Calculations on an In atom (bonded to 5 O; 2.97 Å from the defect) at an O vacancy holding one H (charge -1; as H on metal; the missing O was bonded to 3 In; nearest metals In at 1.7 Å, In at 2.3 Å, In at 2.5 Å, In at 3.0 Å and In at 3.0 Å) in amorphous In-Zn-O with In:Zn = 2:1 with r²SCAN (remark: not checked against measurements; a learned potential made the glass; the structure isn't a minimum in HSE06; it may ionize in a larger cell; metals trap two of the electrons, and in HSE06 such forms are almost never as stable as charge +1; without the cell's charged background, about 0.2 eV higher per unit of positive charge; with the core hole its sign may differ) yield an initial-state In 1s binding-energy shift (relative to its element's mean in the defect-free film) of 0.20 eV and an initial-state In 1s binding-energy shift (relative to the same atom without the defect) of 0.16 eV.